Computed values

* oxygen vacancy near the a-La2O3/a-SiO2 interface, 6.1 Å into the amorphous La2O3 from interface 1: HISS (remark: one site in one model; shallow levels aren't counted; a nearby site is lower; a lower state of another sort isn't counted; includes a wider rearrangement of the stack; a lower structure may be missing) most stable defect charge state with the Fermi energy at the amorphous La2O3 valence-band edge 2 e, stable charge state at the CBM of amorphous La2O3 -1 e